DFT results

r²SCAN run on K₂NaSb (P6₃/mmc) finished: mean atomic volume = 37.5 A^3/atom
r²SCAN+rVV10 run on CuZr2S4 (Fd-3m) finished: mean atomic volume = 19.9 A^3/atom